Computed values

Formula	System	Functional	Remark	Site-averaged Ti polar displacement δ_a [Å]	Mean polar off-centring of titanium along the b axis [Å]	Average polar displacement of Ti along c [Å]
(Sc, Mo) co-doped anatase TiO2 (2 Sc_Ti + 1 Mo_Ti in 8 f.u.)	lowest-energy configuration found, zero stress, space group Cm, ideal anatase axes with a ≤ b	GGA-PBEsol	not checked against measurements; includes local shifts around the defects	0.000	0.021	0.016